Crystal	Case	Functional	Remark	Result
gaseous AlH(NMe3)	name: hydrido(trimethylamine)aluminium	ωB97M-V//ωB97X-D3(BJ)	not checked against measurements; more diffuse functions might bind the anion more; the ion is at best metastable; a dipole-bound anion wouldn't show in this basis	adiabatic electron affinity (anion is a weakly bound complex of fragments) -0.48 eV
gaseous SnMe3(NSi2H6)	name: (disilylamido)trimethyltin	B2GP-PLYP-D3(BJ)//ωB97X-D3(BJ)	not checked against measurements; the ion is at best metastable	adiabatic electron affinity Eea -0.09 eV; anion vertical detachment energy 1.75 eV
gaseous Zr(OtBu)4	name: tetrakis(tert-butoxo)zirconium	B2GP-PLYP-D3(BJ)//ωB97X-D3(BJ)	not checked against measurements; the ion is at best metastable	adiabatic electron affinity Eea -0.56 eV; anion vertical detachment energy 1.16 eV
gaseous TeHMe	name: hydrido(methyl)tellurium	PBE0-D3(BJ)//ωB97X-D3(BJ)	not checked against measurements; the ion is at best metastable	adiabatic electron affinity (anion is a weakly bound complex of fragments) -0.10 eV; VDE (fragmented anion, loosely held together) 2.08 eV